Simulation summary

| Compound | System | Method | Remark | (-2/-3) charge transition level above the VBM of 4H-SiC [eV] | Energy of the 4H-SiC CBM above the -2/-3 transition level [eV] | Thermodynamic transition level ε(-2/-3) relative to the valence band maximum of amorphous SiO$_2$ [eV] | Trap depth below the conduction band of amorphous SiO$_2$, -2/-3 transition [eV] |
|---|---|---|---|---|---|---|---|
| Si vacancy near the SiO$_2$/4H-SiC interface, with SiO$_2$ on both polar faces | 0.7 Å into the 4H-SiC from interface 1, the Si face, (0001), of 4H-SiC against SiO2, at a site bonded to 3 C + 1 O | HSE06 | one site in one model; not converged with the cell's size; this method missed its lab check | 2.83 | 0.30 | 5.01 | 2.46 |